DFT results

With DFT (LDA), we obtain for Be2CaAs2 (No. 164) an energy of formation of -0.7 eV per atom. Calculations on MgSr2H6 (10-10) (No. 164) (film thickness 4.7 Å) with PBE0@PBE yield an electron affinity of 0.8 eV. Calculations on zinc replacing aluminum (ZnAl) in AlRu2Ta (No. 123) (1 out of 8) with DFT-PBE yield a substitution energy of 1.0 eV. With DFT-r2SCAN, we obtain for MoNb2CN2 (No. 187) a lattice constant a of 2.951 Å and a lattice constant c of 8.586 Å. With HSE06@PBE, we obtain for Hf4Se3S5 (No. 8) a computed band gap of 1.4 eV. With DFT-PBEsol, we obtain for Ta2AsP (No. 44) a lowest optical phonon at the zone centre (negative if imaginary) of 131.0 cm⁻¹. Calculations on NiW (110) (No. 123) (film thickness 11.3 Å) with DFT-PBEsol yield a mean distance to the nearest neighbour of 2.553 Å, a distance between the film's outermost nuclei of 9.245 Å and a shortest distance between two atoms of 2.480 Å. With DFT (LDA), we obtain for the neutral iridium vacancy (VIr) in CoIrRu (No. 156) (27-site supercell) (remark: doubtful) a net spin moment of the cell of 8.072 μB. Calculations on a 2D form of NiFe2Se3 (No. 11) (1-layer-thick film) with rev-vdW-DF2 yield a work function of 4.6 eV. With HSE06@PBE, we obtain for MgAs2O6 (100) (No. 136) (film thickness 8.9 Å) an electron affinity of 6.1 eV. In the lab, bulk InSb (ZnS type, F-43m) shows a band gap of 0.17 eV (298 K). With DFT-r2SCAN, we obtain for zincblende indium antimonide (110) (film thickness 14.1 Å) a computed band gap of 0.7 eV. Calculations on tantalum replacing hafnium (TaHf) (site 1 of 2) in TiZrHf2O8 (No. 6) (1 out of 4) with DFT-PBEsol yield a lattice constant a of 5.698 Å, a lattice constant b of 3.377 Å, a lattice constant c of 7.289 Å, a mean distance from the doped site to its 7 nearest neighbours of 2.068 Å and a change in volume per atom of -0.498 %.